Calculated properties

GGA-PBEsol gives hexagonal Ni7Sc [P-6m2] a DOS within ~0.4 eV of EF of 1.335 states/eV per atom, a spin polarization near the Fermi level of -39.50 % and a maximum local spin moment of 0.455 Bohr magnetons.
GGA-PBEsol predicts that V(W)^0 in tetragonal Mo2WTa [P4/mmm] (32-atom simulation cell) has a DOS within ~0.4 eV of EF of 0.657 states/eV per atom.
r²SCAN gives tetragonal Al8Ga3InY4 [I4/mmm] a mass density of 4.765 g/cc, an average nearest-neighbor distance ⟨dNN⟩ of 2.954 Å, a lattice constant a of 8.537 Å, a length of lattice vector c of 8.565 Å, a mean Ga–neighbor distance (12 nearest neighbors) of 3.007 Å and a mean In–neighbor distance (12 nearest neighbors) of 3.067 Å.
HSE gives NaBa2O6At [Fm-3m] a bulk modulus B0 of 77 GPa.
GGA-PBEsol predicts that the (110) surface plane of tetragonal Ni5Fe4Mn [P4/m] (11.7-Å-thick slab) has a magnetic moment of 1.7 μ_B/atom.
r²SCAN gives the (110) surface plane of tetragonal Ni3PtFe3Mn [P4mm] (7.3-Å-thick slab) a DOS within ~0.2 eV of EF of 0.668 states/eV per atom, a spin polarization near the Fermi level of -49.80 % and a maximum local spin moment of 4.179 Bohr magnetons.
GGA-PBEsol predicts that the (110) surface of CaY5Ru4 [P4/mmm] (9.6 Å film) has a WF of 3.4 eV.
GGA-PBEsol predicts that V(Al)^0 in orthorhombic AlPO4 (aluminum orthophosphate) [Cmcm] (pure-element reservoirs, 48-atom supercell) has an energy of formation of 11.9 eV.
SCAN+rVV10 gives Te(Sb) in tetragonal Ca4Sb2S [I-42d] (on 1 of 8 sublattice sites) a total spin moment ms of the cell of 0.999 Bohr magnetons and a maximum local spin moment of 0.055 Bohr magnetons.
MACE-MPA-0 (machine-learned potential) gives orthorhombic Cr5Mn3W4Ge2Si2 [Fmm2] a Hill shear modulus of 79.75 GPa, an E_VRH of 206.5 GPa, a Γ-point frequency of the computational cell's topmost phonon branch of 264.2 cm^-1, a ΔE_mix vs. P4/mmm W2Mn4GeSi and P4/mmm W2Cr4GeSi of 4.459 meV/atom, a Voigt-Reuss-Hill Poisson ratio ν_VRH of 0.295 and a polycrystalline longitudinal sound velocity of 5.016 km/s.
GGA-PBEsol predicts that orthorhombic Sn2Au2SrBa [Imm2] has a DOS within ~0.4 eV of EF of 0.750 states/eV per atom.
PBEsol+DMFT predicts that orthorhombic VZnO3 [Pnma] has a largest long-lived d-shell local moment in the paramagnetic state of 0.845 Bohr magnetons, a largest unscreened (instantaneous) d-shell local moment of 1.568 Bohr magnetons and a mass enhancement factor of 3.404.
r²SCAN gives the (11-20) surface plane of rhombohedral RhMg2Sr [R3m] (11.5-Å-thick slab) a WF of 3.1 eV.
r²SCAN+D3(BJ) gives a freestanding sheet of monoclinic Mo3W2S9Se [Cm] (number of layers: 1) (remark: doubtful) a conduction band minimum below the vacuum level of 4.1 eV.
WC predicts that P(Te) in orthorhombic GaAgSeTe [I2_12_12_1] (on 1 of 8 sublattice sites) (remark: doubtful: it includes the strain energy of another functional's geometry) has an energy of substitution of 0.7 eV.
HISS predicts that the (010) surface plane of orthorhombic Al2GaAs3 [Pmn2_1] (12.1-Å-thick slab) has a calculated direct band gap of 2.435 eV.
GGA-PBEsol predicts that TiCoAl [Cmcm] has a Debye temperature from elastic constants of 537.6 K.
HSE12+SOC predicts that the (100) surface plane of orthorhombic MgRb2ClBr3 [Immm] (7.5-Å-thick slab) has a calculated E_gap of 4.7 eV.
SCAN+rVV10 predicts that the (100) surface plane of tetragonal Zn5Cu4 [I4/mmm] (7.9-Å-thick slab) (remark: doubtful) has a DOS within ~0.2 eV of EF of 0.240 states/eV per atom.
optB88-vdW+U predicts that W(Zn) in chalcopyrite zinc tin arsenide (on 1 of 8 sublattice sites) has a calculated highest occupied to lowest unoccupied eigenvalue gap of 0.000 eV.
GGA-PBEsol predicts that O(i)^0 in monoclinic YNbO4 (yttrium niobate) [P2/c] (pure-element reservoirs, 24-atom supercell) has an energy of formation of 1.2 eV.
HSE predicts that Se(i)^0 in rhombohedral AuK3Se2 [R-3c] (24-atom simulation cell) has a calculated largest gap near EF of 2.897 eV and a calculated highest occupied to lowest unoccupied eigenvalue gap of 2.897 eV.
r²SCAN gives Cl(O) (site 6 of 6) in monoclinic SnFeLaCaO6 [Pc] (on 1 of 24 sublattice sites) (remark: not the ground state) a total spin moment ms of the cell of 19 Bohr magnetons and a maximum local spin moment of 4.024 Bohr magnetons.
HSE gives cubic AlPdPtMg [F-43m] a calculated E_gap of 0.0 eV.
GGA-PBEsol gives Ag substituting for Rh (site 2 of 5) in MoFeRh14 [P4/mmm] (1 in 28) a DOS within ~0.4 eV of EF of 1.131 states/eV per atom, a spin polarization near the Fermi level of 3.05 %, a total spin moment ms of the cell of 6.1 Bohr magnetons and a maximum local spin moment of 2.896 Bohr magnetons.
HSE gives Mg4IrPdGe2 [P-6m2] an elastic stiffness constant C33 of 149.4 GPa, an elastic stiffness constant C44 of 55.27 GPa and a Voigt-Reuss-Hill Poisson ratio ν_VRH of 0.248.
r²SCAN predicts that Zn(Al) (site 2 of 4) in orthorhombic Al4Pt2WTi [Pmm2] (on 1 of 16 sublattice sites) has an energy of substitution of 0.6 eV.
r²SCAN predicts that Rh(Cu) (site 2 of 2) in kesterite CZTSe (on 1 of 10 sublattice sites) (remark: doubtful) has an energy of substitution of 1.6 eV.
GGA-PBEsol predicts that orthorhombic Pt6Ge3Si [Amm2] has a lowest optical phonon frequency at Γ (imaginary shown as negative) of 56.72 cm^-1.
PBEsol+DMFT gives Ba2YMoO6 [Fm-3m] a largest long-lived d-shell local moment in the paramagnetic state of 0.691 Bohr magnetons, a largest unscreened (instantaneous) d-shell local moment of 1.635 Bohr magnetons and a mass enhancement factor of 1.777.
GGA-PBEsol gives triclinic ZnAg2BaF8 [P-1] a DOS within ~0.4 eV of EF of 0.399 states/eV per atom.
optB86b-vdW gives Sr3Nb2O7 [I4/mmm] a DOS within ~0.4 eV of EF of 0.232 states/eV per atom.